Simulation summary

compound & symmetry & case & theory & remark & ΔE$_{sub}$ [eV] \\
\hline
rhombohedral Bi$_3$Se$_4$ & R$\bar{3}$m, #166 & $\mathrm{As_{Bi}}$ defect (site 1 of 2), 1/12 substitution & r²SCAN+rVV10 & doubtful: it includes the strain energy of another functional's geometry & 0.95 \\
hexagonal AsBeNa & P6$_3$/mmc, #194 & $\mathrm{B_{Be}}$ defect, 1/8 substitution & LDA & doubtful & 1.75 \\